HSEsol gives an atomically thin sheet of Ga1 In1 S2 (both in-plane lattice constants changed by +1%) a calculated band gap of 2.44 eV.
AM05 predicts that tetragonal Cd1 O4 Sn2 Zn1 (P4mm) has a CBM effective mass of 0.44 m_e.
DFT-PBE predicts that monoclinic C3 Ta2 V1 (C2/c) (applied [100]–[010] shear of +2.25%) has a density of states within about 0.4 eV of the Fermi energy of 0.436 states/eV per atom.
DFT (LDA) gives cubic cobalt aluminide (P2_13) a density of states within about 0.2 eV of the Fermi energy of 0.744 states/eV per atom.